| Compound | Symmetry | System | Method | Result |
|---|---|---|---|---|
| Pr2O2Te | I4/mmm | at 600 K | DFT (r2SCAN) | lattice thermal conductivity within one 100 nm grain (a) 3.7 W/(m K); lattice thermal conductivity within one 100 nm grain (b) 3.7 W/(m K); lattice thermal conductivity within one 100 nm grain (c) 1.2 W/(m K) |
| RbBS₂ | #167 | - | r2SCAN and r2SCAN+rVV10 | electronic permittivity 3.32; ionic permittivity 2.42; refractive index 1.82; birefringence 0.332; reflectance below the gap 0.085; electronic polarisability 11.0 Å³ per formula unit |
| zinc(II) sulfide | #156 | - | DFT (r2SCAN) | largest longitudinal e 0.16 C/m²; largest longitudinal d 1.7 pC/N; largest shear d 3.0 pC/N; size of hydrostatic d 0.2 pC/N; largest longitudinal g 21.8 mV m/N; largest thickness coupling k2 0.2 % |
| Sr₂La₂MgTi₃O₁₂ | #1 | - | hybrid DFT (HSE06) | electronic permittivity 4.70; refractive index 2.17; birefringence 0.028; reflectance below the gap 0.136; electronic polarisability 31.8 Å³ per formula unit |